crystal & space group & system & functional & remark & result \\
\hline
monoclinic Mg2IrZn2 & #15 & - & HSE06 & - & average DOS within approximately ±0.2 eV of the Fermi level 0.304 states/eV per atom \\
(100)-oriented tetragonal UCuPO surface & #129 & 5.6 Å film & r2SCAN & - & magnetic moment per atom 0.51 Bohr magnetons per atom \\
orthorhombic YbCoNiSi2 & #22 & - & HSEsol & doubtful: it includes the strain energy of another functional's geometry & alloy formation enthalpy from the I4/mmm parent compounds YbNi2Si2 and YbCo2Si2 -20.01 meV atom⁻¹ \\
trigonal CoPtCu4 & #164 & - & EAM (force field) & - & incompressibility 137 GPa \\
orthorhombic Ga5AlP5Sb & #25 & neutral Va_Ga (site 2 of 5), 24-atom cell & HSE06 & - & calculated HOMO-LUMO gap 0.000 eV \\
monoclinic Sc4CuAu3Ga4 & #6 & - & r2SCAN & - & density 8.612 g/cc; mean nearest-neighbor separation 2.643 Å; a 6.630 Å; lattice parameter b 4.317 Å; unit-cell edge length c 7.499 Å; ∠(a, c) of the conventional cell 90.04 deg \\
WMoTeS2Se & - & sheet & rev-vdW-DF2 & doubtful & valence band maximum below the vacuum level 6.15 eV \\
rhombohedral CdZn3Se3Te & #160 & - & TASK & - & electron effective mass 0.16 mₑ \\
AlTiSiN & P63mc & - & SOGGA & - & average DOS within approximately ±0.2 eV of the Fermi level 0.597 states/eV per atom \\
(100)-oriented tetragonal Pt5NiGeSi2 surface & #119 & 5.8 Å film & vdW-DF2 & doubtful: the cell's symmetry or starting geometry may have kept it from a lower structure & work function φ 5.25 eV \\
Cs2PdHgBr6 & I4/mmm & - & r2SCAN & - & calculated largest energy gap near the Fermi level 1.160 eV; calculated HOMO-LUMO gap 1.160 eV \\
triclinic Y6GeP2Se3 & #2 & neutral Va_P, 36-atom cell, from the pure elements & r2SCAN & - & formation enthalpy 4.48 eV \\
tetragonal Y2ScZn & #99 & neutral C_i, 32-atom cell & LDA & - & average DOS within approximately ±0.4 eV of the Fermi level 1.242 states/eV per atom \\
rhombohedral AlB4P3As2 & #160 & - & AM05 & - & calculated HOMO-LUMO gap 0.190 eV \\
corundum-type titanium sesquioxide & - & - & TASK & - & average DOS within approximately ±0.2 eV of the Fermi level 0.354 states/eV per atom \\
monoclinic NbMn2S6 & #12 & - & LDA & doubtful: it includes the strain energy of another functional's geometry & formation energy per atom -0.90 eV per atom \\